crystal	space group	system	theory	result	expt.
Fe3Ge	Pm-3m	Bi substituting for Fe, 8.33% Bi	r²SCAN	electronic DOS in a window of about ±0.4 eV centered on the Fermi energy 0.547 states/eV per atom; spin polarisation near the Fermi level -39.03 %; cell spin magnetic moment 30.15 Bohr magnetons; maximum local spin moment 2.866 Bohr magnetons	-
HfY₂MgO₆	P2₁/c, No. 14	-	r2SCAN+D3(BJ)	hole conductivity effective mass (directional harmonic mean) 1.192 m₀	-
PtCu2	I41/amd	(101) surface, 10.9 Å film	r²SCAN	surface energy 2.09 J m-2	-
ordered Cd₀.₇₅Zn₀.₂₅S₀.₇₅Te₀.₂₅	P1, No. 1	neutral vacancy on the tellurium sublattice (VTe) (next to 2 Cd and 2 Zn), 32-atom cell	HSE06	calculated largest Eg near the Fermi energy 1.812 eV; calculated electronic gap between occupied and empty levels 1.812 eV	-
Pd8AuSn2	Immm	-	r2SCAN+rVV10	mean atomic volume 16.3 Å3/atom	-
Zr5TiPt4Ni2	Pm	-	HSE06	calculated bandgap energy 0.00 eV	-
ordered Al₀.₁₂₅In₀.₁₂₅Ga₀.₇₅As₀.₂₅Sb₀.₇₅	Cm, No. 8	-	PBEsol	mean atomic volume 27.9 Å3/atom	-
(1 0 0)-oriented CuMoTi surface	P4/nmm, No. 129	7.8 Å film	PBEsol	work function Φ 3.77 eV	-
NbTa₃C	P1̄, No. 2	neutral vacancy on the tantalum sublattice (VTa) (site 1 of 3), 30-atom cell	r²SCAN	mean outward relaxation of the nearest neighbours around the defect -0.178 Å; maximum change in position of a host atom 0.193 Å	-
ordered AlP₀.₆As₀.₄	C2, No. 5	neutral vacancy on the phosphorus sublattice (VP) (site 1 of 2), 30-atom cell	GW (G₀W₀@r2SCAN)	calculated largest Eg near the Fermi energy 0.894 eV; calculated electronic gap between occupied and empty levels 0.648 eV	-
Pd₆MnTa	P4/mmm, No. 123	titanium-for-tantalum substitution (TiTa), 1 in 4	PBEsol	electronic DOS in a window of about ±0.4 eV centered on the Fermi energy 0.530 states/eV per atom; spin polarisation near the Fermi level 21.73 %; cell spin magnetic moment 17.71 Bohr magnetons; maximum local spin moment 4.026 Bohr magnetons	-
tetragonal TiPbO₃	-	-	HSE06	lattice parameter a 3.808 Å; unit-cell edge length c 4.679 Å	a = 3.889 Å (macedonite, tetragonal)